La₂SeSHF (#187), superlattice, 2/2 stacking / r²SCAN / electron effective mass 0.46 m_e
Ag2Ga2S3Se (C2) / HSE06 / E_form -0.62 eV atom⁻¹
PbK₂GeBr₆ (#146), under 6 GPa pressure / HSE06 / lowest optical phonon frequency at Γ (imaginary shown as negative) 33.22 1/cm
Ta₂SbAsO₁₀ (#81) / r2SCAN+D3(BJ)-ATM / one-third of the trace of the high-frequency dielectric tensor 4.246 / directionally averaged long-wavelength refractive index 2.061 / refractive index difference n_e − n_o 0.036